First-principles data

## NaSrCmWO6 (F-43m)
r2SCAN results
m_e*: 9.50 mₑ

## TlRbCl3 (R-3, #148)
r2SCAN+rVV10 results
m_e*: 0.58 mₑ

## graţianite (MnBi2S4)
r2SCAN results
m_e*: 0.40 mₑ

## VNbAcO6 (C2, #5)
r2SCAN+U results
m_e*: 14.00 mₑ

## C7H7N5O2S (P-1, #2)
r2SCAN+rVV10 results
m_e*: 7.20 mₑ

## PuSeI (Pmmn)
r2SCAN+rVV10 results
m_e*: 15.00 mₑ

## BiBa4AsCl2 (P2/m, #10)
r2SCAN+rVV10 results
m_e*: 0.47 mₑ

## Fe2Li2Cl7 (C2/m, #12)
r2SCAN+U+rVV10 results
m_e*: 3.30 mₑ